Nb12SnSi5C6 (P-62m); DFT (r2SCAN); density: 7.02 g/cm³; energy above competing phases: 94 meV/atom; cohesive energy: 6.80 eV/atom; states at Fermi level: 0.35 per eV per atom